Calculated properties

When orthorhombic RhNb (Pmma, orthorhombic) is calculated with r²SCAN, the density of states N(E) averaged over approximately E_F ± 0.4 eV is 0.846 states/eV per atom. We ran PBEsol on tetragonal SnGa3Pt4Ba2 (P-4m2, tetragonal) and found that its density of states N(E) averaged over approximately E_F ± 0.4 eV is 0.494 states/eV per atom. We ran r2SCAN-L on Ru3CoNi2Al6 (I4/mmm) and found that its density of states N(E) averaged over approximately E_F ± 0.4 eV is 0.264 states/eV per atom. When Cu4Zn3 (R-3) is calculated with optB88-vdW, the density of states N(E) averaged over approximately E_F ± 0.4 eV is 0.256 states/eV per atom. When hexagonal Mo2WNbTe8 (P-6m2, hexagonal) is calculated with HSE06, the density of states N(E) averaged over approximately E_F ± 0.4 eV is 0.237 states/eV per atom. When hexagonal Ga2Rh3Ca (P6/mmm, hexagonal) is calculated with mBEEF, the density of states N(E) averaged over approximately E_F ± 0.4 eV is 0.542 states/eV per atom. When tetragonal BiSn3Mg4Sr2 (P-4m2, tetragonal) is calculated with HISS, the density of states N(E) averaged over approximately E_F ± 0.4 eV is 0.111 states/eV per atom. When Bi_Te (next to 1 Ti and 2 Zr) in monoclinic ordered Zr0.5Ti0.5Te2 (P2/m, monoclinic) (1 of 16 replaced) is calculated with optB88-vdW, the density of states N(E) averaged over approximately E_F ± 0.4 eV is 0.486 states/eV per atom.